Simulation summary

Q: What does transition-state theory on HSE06-D3(BJ)//r2SCAN+rVV10 give for tetrakis(dimethylamido)hafnium adsorbed on a full inhibitor layer of aniline (bound by aniline → C6H6N* + H*; 1.7 per nm²) on bare amorphous HfO2 surface (1.19 nm² supercell, gas pressure 10 Pa) (remark: not checked against measurements; one patch of a glass that a learned potential made; with estimated vibrations)?
A: The log10 of the equilibrium site occupancy (fraction of sites) by the intact molecule at 250 °C, neglecting reactions is -1.8.